Within rev-vdW-DF2, a neutral C vacancy (site 1 of 5) in HfTa3WC5 (space group Cm) (30-atom cell) is found to have a density of states N(E) averaged over approximately EF ± 0.4 eV of 0.339 states/eV per atom.

Within r2SCAN, a P atom occupying a C lattice site (next to 3 Nb and 3 Zr) in ZrNb3C4 (space group R-3m) (25% P) is found to have a density of states N(E) averaged over approximately EF ± 0.4 eV of 0.393 states/eV per atom.

Within SCAN, the (11-20) face of SrCeO3 (space group P3m1) (5.7 Å film) (remark: doubtful: it includes the strain energy of another functional's geometry) is found to have a surface energy of 1.03 J m-2.

Pb4HfZrSn2O12 (space group Amm2) was studied in MACE-MPA-0 (machine-learned potential), where its heat of formation equals -2.09 eV per atom.